DFT-r2SCAN run on orthorhombic Ca2Co2GaC (Immm) finished: EFG Vzz (C) = -3.77 ×10²¹ V/m², EFG asymmetry parameter η at the C site = 0.05
r²SCAN+rVV10 run on NaLiNbCl6 (P-31c) finished: EFG Vzz (Na) = -0.21 ×10²¹ V/m², EFG asymmetry parameter η at the Na site = 0.51, modulus of the sodium nuclear quadrupole coupling e²Qq/h = 0.528 MHz, max. NQR freq. (Na) = 0.276 MHz, EFG Vzz (Li) = -0.016 ×10²¹ V/m², EFG asymmetry parameter η at the Li site = 0.96